r²SCAN+rVV10 run on shorted Pt(111)/w-Al0.67Sc0.33N(0001)/W(110) stack, listed bottom/film/top, 8 cation planes thick, ordered alloy with zigzag chains of the rarer cation, fcc Pt and bcc W strained to fit the film, abrupt single-domain model, at the bottom electrode (remark: this method missed its lab check; an electrode reconstructed; includes any change in the interface's bonding) finished: switching-induced shift of the electron injection barrier (P away from minus toward the electrode) = -0.42 eV, effective interfacial screening length = -0.017 Å
HSE06 ΔSCF run on amorphous SiO2 on amorphous InGaZnO4, Zn atom (bonded to 4 O at 1.92 to 2.21 Å; 2.6 Å from the defect's centre; 6.2 Å into the amorphous InGaZnO4 from the interface) at an O vacancy with added F (charge +1; 6.4 Å into the amorphous InGaZnO4 from the interface) in a stack (remark: atoms' shifts narrowly missed their lab check; one small model of the interface) finished: ΔBE (Zn 2p, same atom, with defect minus without) = 0.67 eV
r2SCAN run on alpha-Al2O3 in R-3c, Ca on Al's site next to La on Al's site, charge -1 finished: net atomic charge from Bader analysis for one O atom 2.8 Å from the center of the defect = -1.62 e, 2-atom average of the O net atomic charge (Bader) at 3.0 Å from the defect center = -1.62 e, q_Bader(O) for one atom 3.4 Å from the defect center (lower of 2 distinct values at this distance) = -1.67 e, O QTAIM charge (single atom, 3.4 Å from the defect centre, higher-valued of 2 site types there) = -1.58 e, 2-atom average of the O net atomic charge (Bader) at 3.6 Å from the defect center = -1.62 e, net atomic charge from Bader analysis for one O atom 4.1 Å from the center of the defect = -1.63 e
PBEsol run on rutile TiO2 with 2 La for Ti and 2 interstitial Li in 8 formula units, lowest arrangement found, stress-free, space group P1, the ideal rutile cell's axes a ≤ b, single domain at 0 K and fixed strain (remark: the same calculation in r2SCAN+rVV10 missed its lab check; the rutile cell is partly reconstructed; undoped rutile TiO2 comes out much too soft) finished: directionally averaged static relative permittivity ε_r = 21.8, zero-frequency relative permittivity along a = 23.0, static permittivity ε_b = 22.1, static dielectric tensor component ε_cc = 20.2
RPBE//rev-vdW-DF2 run on adsorbed H2O → adsorbed OH + adsorbed H on Rh(111) bearing 2.5 Me-amd ligands per nm², 1.57 nm² cell, Me-amd: N,N'-dimethylacetamidinate (remark: not checked against measurements) finished: reaction energy at infinite separation of the adsorbed species = 0.36 eV
PBEsol run on adsorbed Pd cluster of size n = 3 on an isolated MoS2 monolayer with a 1/16 fraction of S vacancies in its top S plane, lowest form found, unreacted with the surface (remark: the same calculation in r2SCAN+rVV10 missed its lab check; each separated part has a vacancy of its own; a cluster fell apart in this method; the flat form isn't level) finished: island binding energy per atom with respect to well-separated adatoms (> 0 if bound) = -1.08 eV, single-atom removal energy, referenced to an isolated adatom on the surface = -1.51 eV
PBEsol ΔSCF on HSE06 geometries run on o-Hf0.5Zr0.5O2(100) on a-SiO2, Zr atom (bonded to 6 O at 2.04 to 2.43 Å and 1 Zr at 3.28 Å; 2.0 Å from the defect's centre; 4.2 Å into the orthorhombic Hf0.5Zr0.5O2 from the interface) at an O vacancy (charge -2; 5.9 Å into the orthorhombic Hf0.5Zr0.5O2 from the interface) in a stack (remark: atoms' shifts narrowly missed their lab check; one small model of the interface; the alloy is an ordered stand-in) finished: Zr 3d core-level shift from the average line within undefected orthorhombic-phase Hf0.5Zr0.5O2 = -1.96 eV, ΔE_IS(Zr 3d) relative to the mean line in defect-free o-Hf0.5Zr0.5O2 = -1.05 eV, core-hole screening contribution to the Zr 3d BE shift, referenced to the average over interior sites of defect-free o-Hf0.5Zr0.5O2 = -0.91 eV
PBEsol ΔSCF on r²SCAN+rVV10 geometries run on bare Ru(0001), C atom (bonded to 3 H and C; one of 2 alike) of intact adsorbed SiMe3(NEt2), coverage 0.99 per nm² (remark: not checked against measurements; the hole is probably overscreened in this small cell; a charge-transfer final state, so the main line may lie higher) finished: core-level C 1s binding-energy shift (relative to C bonded to 3 H and C in gaseous SiMe3(NEt2), after adding the adsorbate-free surface's work function) = 0.20 eV
PBEsol run on fcc platinum, diffusion of platinum-site tin via platinum vacancies, path: the lowest for long-range travel (remark: this method missed its lab check) finished: ΔV_m (> 0 if the migration barrier rises under compression) = 2.5 Å3, minimum ∂E_m/∂ε_biax over orientations, (111) plane, tensile strain positive = -65 meV/%, dE_m/dε for in-plane biaxial strain, (111) plane (ε > 0 in tension, max. over orientations) = -6 meV/%, minimum strain derivative of the migration barrier over orientations, uniaxial stress along [100] (tensile strain positive) = -110 meV/%, upper limit over orientations of the slope of hopping barrier versus tensile strain, uniaxial loading along [100] = 57 meV/%
r²SCAN-D4//ωB97X-D3(BJ) run on the gas-phase protolysis ScHCl2 + H2 → ScH2Cl + HCl (remark: the same calculation in ωB97M-V missed its lab check on transition metals' reaction enthalpies) finished: ΔH_rxn at 298 K = 227.0 kJ mol⁻¹
rev-vdW-DF2//r²SCAN+rVV10 run on (2×1)-reconstructed Si0.5Ge0.5(100) surface with each dimer atom terminated by one hydrogen atom, etch step (*Si)SiH3 + *Ge-H → *Si-*Ge + SiH4(g) (SiH4 leaving, with a neighbour's H; once the site has reacted with 2 H2), at the Si that starts bonded to H at 1.48, H at 1.49, H at 1.49 and Si at 2.35 Å, whose 2.35 Å bond breaks, 1.22 nm² cell (remark: r2SCAN+rVV10 missed its lab check on desorption; may include the relief of strain in an etched pit; one random arrangement of the alloy) finished: ΔE_r (final state: separated products) = 1.66 eV
RPBE on r²SCAN geometries run on nickel disilicide in Fm-3m, cubic, rhodium interstitial migration (remark: not checked against measurements) finished: migration barrier in all three dimensions = 2.50 eV, solution energy at the highest saddle point, relative to bulk Rh = 2.61 eV
ωB97X-D3(BJ) run on gaseous SiCl(CH3)2(OCH2CH3) finished: permanent electric dipole moment (μ) = 1.88 D
PBEsol on HSE06 geometries run on monoclinic zirconia, Ta(Zr)–Al(Zr) center, charge +1, spin 1/2, about C1 symmetry, nucleus: Zr with 7 O at 2.04 to 2.36 Å, 2.36 Å from the atom with the most spin (remark: a lower, rearranged state exists; the isotropic part is numerically unsure by about 3 MHz; the isotropic part lacks core polarization) finished: isotropic component of the ⁹¹Zr hyperfine tensor = 6.61 MHz
LAK on r²SCAN+rVV10 geometries run on 2H-MoTe2 (P63/mmc) with P on 1% of the Te sites (2.6×10²⁰ cm⁻³), bulk layered crystal, periodic array of neutral dopants, at the undoped r2SCAN+rVV10 lattice, no spin-orbit coupling (remark: not checked against measurements) finished: E_C,K − E_CBM (undoped host) = 0.171 eV, doped-minus-undoped energy of the conduction valley at K relative to the conduction band edge = -0.019 eV, E_v − E_v,K (undoped host) = 0.025 eV
ωB97M-V/SMD//B3LYP-D4 run on the second intermediate in the aqueous cleavage of the Si-N bond of Si(NH2)3-N(SiH3)2 (a cluster model of silicon nitride) by water (helped by acetic acid), 3 further explicit waters, etchant at 1 mol/L, associative path; at this point: adduct finished: WBI(Si–N_leaving) = 0.65, intrinsic atomic orbital partial charge on the central silicon atom = 1.71 e, IAO charge q(N) of the leaving atom = -1.33 e, Wiberg bond index of the newly formed Si–O bond = 0.55
r2SCAN run on near-interface V_O for SiO2 on polar 4H-SiC faces, model 3, 0.6 Å into the amorphous SiO2 from interface 2, the C face, (000-1), of 4H-SiC against SiO2, total charge +1, reaction: among the atoms of Si-H-C, a step that breaks C-H and Si-H and forms C-Si and O-H (remark: one path at one site in one model; the reactants have a lower arrangement; the products have a lower arrangement; not checked against measurements) finished: reaction energy, ΔE = -0.37 eV
binary-encounter-Bethe (BEB) theory on G0W0 levels//ωB97X-D3(BJ) run on gaseous LiF, name: lithium fluoride (remark: this method missed its lab check) finished: peak total electron-impact ionisation cross-section = 3.27 Å²
RPBE run on B diffusion along the coincidence interface of Ru(0001) with Ta-terminated WC-type TaN(0001), matched at 16:13 surface cells, rotated by 13.9°, TaN strained by 2.2% and 2.2% (remark: the same calculation in r2SCAN missed its lab check; an idealized interface) finished: energy penalty for substitutional occupancy by B relative to its most stable state there = 1.02 eV, E(B_i) − E(most stable B state there) = 0.00 eV
RPBE + harmonic transition-state theory on rescaled r²SCAN geometries and vibrations run on Zr in P63/mmc, C migration by the interstitial mechanism, in the fastest direction, within the (001) plane (remark: the same calculation in r2SCAN missed its lab check on diffusivities) finished: common logarithm of the diffusion constant in m² s⁻¹ at 100 °C = -34.7, common logarithm of the diffusion constant in m² s⁻¹ at 400 °C = -21.9, common logarithm of the diffusion constant in m² s⁻¹ at 800 °C = -15.9, Arrhenius activation energy E_a of diffusion at 400 °C = 2.14 eV, log10 of the diffusion pre-exponential factor D_0 (m²/s) at 400 °C = -5.9
binary-encounter-Bethe (BEB) theory on G0W0 levels//ωB97X-D3(BJ) run on gaseous InCpCl2, name: dichloro(cyclopentadienyl)indium (remark: not checked against measurements) finished: electron-impact total ionization cross section (TICS) at 70 eV = 22.6 Å², electron-impact total ionization cross section (TICS) at 100 eV = 21.9 Å², electron-impact total ionization cross section (TICS) at 200 eV = 17.3 Å², electron-impact total ionization cross section (TICS) at 500 eV = 10.2 Å², electron-impact total ionization cross section (TICS) at 1000 eV = 6.23 Å²
r²SCAN+rVV10 run on a bilayer of SnSSe (Se-Sn-S from the bottom) on ZrSe2 sliding from AbC AbC to AbC BcA stacking, sites lettered from the bottom, anions in capitals, strained to a common lattice (remark: not checked against measurements) finished: E_bind in the AbC AbC stacking = 17.13 meV Å⁻², sliding barrier out of AbC AbC stacking = 22.34 meV per unit cell, areal sliding energy barrier out of AbC AbC stacking = 1.822 meV Å⁻², ΔE_slide out of AbC BcA stacking = 7.99 meV per unit cell, theoretical interlayer shear strength, sliding out of AbC AbC stacking = 368 MPa
B3LYP-D4/C-PCM run on second intermediate in the aqueous cleavage of the Si-N bond of Si(NH2)2(OH)-NH2 (a cluster model of silicon nitride) by HF with H3PO4, 3 further explicit waters, etchant at 1 mol/L, its parts already together, associative path; at this point: adduct finished: d(Si–N) for the bond to the leaving group = 1.985 Å, Si–F distance to the incoming group = 1.708 Å, angle between the newly bound group and the leaving group at the reaction center = 178 deg
r²SCAN+rVV10 run on an O vacancy near the interface of amorphous Al2O3 on ZnO(11-20), 5.3 Å into the amorphous Al2O3 from interface 1, total charge 0, reaction: the O vacancy + H2 → 2 H on its cations (remark: one path at one site in one model; not checked against measurements) finished: energy of the reaction-path starting point relative to the neutral site and H2 at infinite separation = 0.26 eV, transition-state energy relative to the isolated neutral site and gas-phase H2 = 0.91 eV, final-state energy relative to the isolated neutral site and gas-phase H2 = -0.88 eV
PBEsol ΔSCF on r²SCAN+rVV10 geometries run on silanol-terminated SiO2 (α-cristobalite, (101) face) with 4.9 single ≡Si–OH sites per nm², C atom (in C7H17HfN2O2; bonded to H and 2 O) of the adsorbed product of the step O-Hf(NEtMe)3* + HCOOH → O-Hf(NEtMe)2(O2CH)* + HNEtMe (earlier: Hf(NEtMe)4 binds at O-H and loses NEtMe as HNEtMe), coverage 0.61 per nm² (remark: its lab check passed, but had no case like this; the product may have lower forms; less sure, as electrons probably drifted into a level that the hole pulls down) finished: C 1s core ionization energy (relative to the vacuum level of the surface with no adsorbate, calibrated using one experimental peak) = 294.11 eV
G0W0@ωB97X-D3(BJ)//ωB97X-D3(BJ) run on gaseous AlH2(NMe2), name: (dimethylamido)dihydridoaluminium (remark: not checked against measurements) finished: BE of occupied level 8 (levels counted from the highest, degeneracies grouped) = 15.6 eV, BE of occupied level 9 (levels counted from the highest, degeneracies grouped) = 16.4 eV, BE of occupied level 10 (levels counted from the highest, degeneracies grouped) = 20.4 eV, BE of occupied level 11 (levels counted from the highest, degeneracies grouped) = 23.0 eV, BE of occupied level 12 (levels counted from the highest, degeneracies grouped) = 27.5 eV
transition-state theory with Eckart tunneling on PBE0-D3(BJ)//ωB97X-D3(BJ) run on addition reaction WO2Cl2 + GeH4 → W(GeH3O)(OH)Cl2 in the gas phase (remark: not checked against measurements; needs a change of spin, so may be far slower; may be far slower at low pressure; a path in another spin may be far faster; strong spin-orbit coupling is left out) finished: log₁₀ k_∞ at 100 °C (singlet PES, k_∞ in cm³ molec⁻¹ s⁻¹) = -41.1, log₁₀ k_∞ at 200 °C (singlet PES, k_∞ in cm³ molec⁻¹ s⁻¹) = -35.3, log₁₀ k_∞ at 300 °C (singlet PES, k_∞ in cm³ molec⁻¹ s⁻¹) = -31.4, log₁₀ k_∞ at 400 °C (singlet PES, k_∞ in cm³ molec⁻¹ s⁻¹) = -28.7
HSE06 run on c-boron nitride, S(N)–C(N) center, charge +1, spin 1/2, about Cs symmetry, nucleus: N with 4 B at 1.53 to 1.59 Å, 2.57 Å from the atom with the most spin, mean of 2 alike (remark: the sign means little, as η is near 1) finished: quadrupolar coupling constant C_Q for nitrogen-14 = 0.48 MHz, EFG asymmetry parameter η = 1
r²SCAN ΔSCF run on non-crystalline In-Ga oxide of metal composition In:Ga = 2:1, In atom (neighbours O at 2.04, 2.05, 2.10, 2.16 and 2.35 Å; nearest metal In at 3.07 Å; 2.32 Å from the defect) at interstitial H (charge +1; as a hydroxyl; nearest metals In at 2.3 Å, Ga at 2.4 Å, Ga at 2.7 Å, In at 3.0 Å and In at 3.2 Å) (remark: not checked against measurements; a learned potential made the glass; without the cell's charged background, about 0.2 eV higher per unit of positive charge) finished: In 3d BE shift vs. mean In BE of the defect-free film = -0.03 eV
PBEsol run on a 2-atom Nb cluster on bare RuO2(110), lowest form found, including any reaction with the surface (remark: it reacts with the surface, and a lower structure may well be missing; the slab's magnetism may be an artefact) finished: shortest intracluster Nb–Nb distance = 3.35 Å, shortest adsorbate–O(surface) distance = 1.80 Å, Σq_Bader over the cluster atoms = 4.89 e, Hirshfeld net spin population N↑ − N↓ of the cluster = 0.0 Bohr magnetons, adhesion energy of the cluster to the support, without cluster relaxation energy (positive = attractive) = 19.20 eV
HISS run on diamond cubic silicon, O(i)–In(Si) center, net spin 0 μB at charge +1 and 1 μB at charge 0 (remark: such values missed their lab check) finished: vertical emission energy for radiative electron capture at charge state +1 = 0.83 eV, vertical optical transition energy for hole ionization at q = +1 = 0.59 eV
RPBE ΔSCF on r²SCAN+rVV10 geometries run on bare Co(0001), Co atom (bonded to 7 C, and to 2 Co of the surface) of intact adsorbed CoCp(CO)2, coverage 1.19 per nm² (remark: its lab check passed, but had no case like this; less sure for a transition metal in a compound) finished: ΔBE(Co 2p3/2) vs. the substrate peak = 0.82 eV